Calculated properties

rev-vdW-DF2 predicts that atomic O adsorbed on Si-terminated Mo3Si(110) precovered with 14.8 Si per nm² (1.35 nm² cell) (remark: the surface itself rearranges; the layer has a lower arrangement that the search missed) has a d_min(O–Si), adsorbate O to surface Si of 1.68 Å.